Ac(CN2)F (P21/m) by r²SCAN → volume 14.7 A^3/atom
K3Ag3HgCl8 (R-3m) by r2SCAN+rVV10 → 3p orbital population per K atom (occupied states) 6.0, normalized first moment of the occupied K 3p projected density of states about the VBM -12.42 eV, 4d orbital population per Ag atom (occupied states) 9.9, normalized first moment of the occupied Ag 4d projected density of states about the VBM -1.43 eV, 5d orbital population per Hg atom (occupied states) 10, normalized first moment of the occupied Hg 5d projected density of states about the VBM -5.86 eV
Ba2RhSbN (P4/mmm) by r2SCAN+rVV10 → ⟨ε_2^inter⟩ (800–2500 nm) 11
Y6BiAs3S2 (C2/m) by r²SCAN → volume 24.7 A^3/atom
MgCr2O2(PO4)2 (P1) by r2SCAN+U → 3d orbital population per Cr atom (occupied states) 4.0, normalized first moment of the occupied Cr 3d projected density of states about the VBM -3.72 eV, 3p orbital population per P atom (occupied states) 1.0, normalized first moment of the occupied P 3p projected density of states about the VBM -6.27 eV, 2p orbital population per O atom (occupied states) 5.0, normalized first moment of the occupied O 2p projected density of states about the VBM -4.00 eV
MoNi14Rh (Amm2) by r²SCAN → shortest Ni–Ni distance 2.46 angstrom, shortest Ni–Rh bond length 2.49 angstrom, shortest Mo–Ni bond length 2.50 angstrom
C24H44N2O4 (P-1) by r2SCAN + SOC → energy separation of the spin-split valence bands 0.00 meV, valence-band spin-splitting constant 0.00 eV Å, spin splitting of the conduction band 0.00 meV, spin-splitting strength α in the conduction band 0.00 eV Å
Cs2KAuO2 (P42/mnm) by r2SCAN+rVV10 → electron effective mass m* 0.61 m_0
CsVF3 (Pm-3m) by r2SCAN+U → avg. Bader charge (Cs) 0.90 e, avg. Bader charge (V) 1.63 e, avg. Bader charge (F) -0.84 e
PuCl2 (P-3m1) by r2SCAN+rVV10 → site-projected magnetic moment of Pu 5.12 μB
TmPdZn (P-62m) by r²SCAN → Im ε_inter at ħω = 0.5 eV 125, Im ε_inter at ħω = 0.75 eV 78, Im ε_inter at ħω = 1 eV 35, Im ε_inter at ħω = 1.25 eV 28, Im ε_inter at ħω = 1.5 eV 18, Im ε_inter at ħω = 2 eV 11
zinc fluoroborate (Zn(BF4)2) (C2/m) by r2SCAN+rVV10 → volume 11.3 A^3/atom